Computed values

Calculations on HCOOH on the (321) surface of molybdenum with r2SCAN+rVV10//rev-vdW-DF2 (remark: the same calculation in rev-vdW-DF2 missed its lab check) yield an adsorption energy (negative if bound) of -2.05 eV and a formation energy (against H2O(g), CH4(g) and H2(g)) of 0.20 eV.

With HSE06-D3//r2SCAN+rVV10, we obtain for Zr(NMe2)4 adsorbed on amorphous Al2O3 with 7.2 F per nm² (coverage 0.45 per nm², intact) (remark: not checked against measurements; one small patch, and a learned potential made the glass; the surface is metastable, as it has a lower form; a bond of the surface opens) an adsorption energy (negative if bound) of -3.06 eV.

Calculations on AlCl3 adsorbed on β-Si3N4(0001) with 6.0 NH2 and 6.0 NH per nm² (coverage 0.67 per nm², intact) with rev-vdW-DF2//r2SCAN+rVV10 (remark: not checked against measurements; counts from the monomer, though the vapour can be largely dimers) yield an adsorption energy (negative if bound) of -2.18 eV.

Calculations on SiMe3(NEt2) adsorbed on amorphous SiO2 with 4.1 F per nm² (coverage 0.69 per nm², intact) with RPBE-D3//r2SCAN+rVV10 (remark: not checked against measurements; one small patch, and a learned potential made the glass; the surface is metastable, as it has a lower form) yield an adsorption energy (negative if bound) of -0.63 eV.